Compound	Symmetry	Case	Method	Result	experiment
titanium ditelluride	P63mc, hexagonal	-	r2SCAN+D3(BJ)	a-axis length 3.762 Å; unit-cell edge length c 13.47 Å; D_calc 6.097 g cm⁻³; average nearest-neighbor distance ⟨dNN⟩ 2.761 Å; mean layer spacing 6.734 Å	TiTe2 (P-3m1): density = 6.28 g/cm³
Ga7P3As3Sb	Imm2, orthorhombic	-	r2SCAN	a-axis length 3.988 Å; lattice parameter b 3.988 Å; unit-cell edge length c 39.49 Å	-
Mg2Ni4C	I41/amd	-	r2SCAN	a-axis length 3.802 Å; unit-cell edge length c 22.44 Å; D_calc 6.050 g cm⁻³; average nearest-neighbor distance ⟨dNN⟩ 2.082 Å; minimum distance between any two atoms 1.875 Å	-
ordered AlTeCl0.5Br0.5	Cm, monoclinic	-	r2SCAN+D3(BJ)	a-axis length 15.09 Å; lattice parameter b 4.057 Å; unit-cell edge length c 6.306 Å	-
Ni3Au5	Cmmm, orthorhombic	substitutional Pd impurity at the Au site (Pd_{Au}) (site 1 of 3), 1/20 substitution	r2SCAN	a-axis length 7.340 Å; lattice parameter b 8.152 Å; unit-cell edge length c 3.988 Å; mean dopant–neighbour distance over the 12 closest atoms 2.778 Å; volume change per atom -0.550 %	-
BaMg2SbBi	P3m1, trigonal	-	r2SCAN	a-axis length 4.837 Å; unit-cell edge length c 8.247 Å	-
NbMo2Pt	P42/mmc	Re substituting for Mo, 1 in 16	PBEsol	a-axis length 5.003 Å; unit-cell edge length c 5.025 Å; mean dopant–neighbour distance over the 14 closest atoms 2.902 Å; volume change per atom -0.177 %	-
PtAgCu3	I4mm, tetragonal	-	r2SCAN	a-axis length 2.793 Å; unit-cell edge length c 17.15 Å	-